Calculated properties

r2SCAN on HSE06 geometries gives Ga on N's site in wurtzite GaN (P63mc) (charge +3, spin 1/2, about Cs symmetry, nucleus: Ga with 2 N at 2.13 Å and 3 Ga at 2.38 to 2.39 Å, part of the defect and with the most spin) (remark: this charge is never the stable one; the sign means little, as η is near 1) a ⁶⁹Ga nuclear quadrupole coupling eQV_zz/h of 31.3 MHz. HSE06 gives a N<sub>O</sub> center in beta-Ga<sub>2</sub>O<sub>3</sub> (C2/m) (charge 0, spin 1/2, on the O site with 3 Ga at a mean 1.87 Å, about Cs symmetry, nucleus: Ga with 3 O at 1.84 to 1.87 Å and 1 N at 1.88 Å, 1.88 Å from the atom with the most spin, mean of 2 alike) a ⁶⁹Ga nuclear quadrupole coupling eQV_zz/h of 15.9 MHz, a nuclear quadrupole coupling asymmetry η of 0.52, a net spin within the atom's Voronoi cell of -0.001 electrons, a local s-channel spin population (PAW-sphere projection) of -0.007 electrons, a p-orbital spin population in the atom's PAW sphere of -0.009 electrons and an integrated d spin density inside the atomic PAW sphere of 0.009 electrons.